DFT results

[r²SCAN] Ti-substituted 4H-SiC (P63mc, 6.25% of C atoms replaced, dopant density 3.0×10²¹ cm⁻³), periodic array of neutral dopants, site beside 4 Si (quasi-cubic), at the undoped r2SCAN lattice, site symmetry m, no spin-orbit coupling (remark: not checked against measurements; the structure may be peculiar to so small a cell; the conduction band edge is ill-defined): change in energy on doping of the fourth-lowest level of the split conduction band edge = 0.736 eV, spectral weight of the 4th-lowest sublevel of the split conduction band minimum = 7 %
[TASK on r2SCAN geometries] Pb-substituted 4H-SiC (P63mc, 6.25% of C atoms replaced, dopant density 3.0×10²¹ cm⁻³), periodic array of neutral dopants, site beside 4 Si (hexagonal), at the undoped r2SCAN lattice, site symmetry 3m, no spin-orbit coupling (remark: not checked against measurements; the structure may be peculiar to so small a cell; another form is close in energy, and other methods may prefer it; the doped cell is a semimetal; the conduction band edge is ill-defined): change in energy on doping of the fourth-lowest level of the split conduction band edge = 0.618 eV, spectral weight of the 4th-lowest sublevel of the split conduction band minimum = 26 %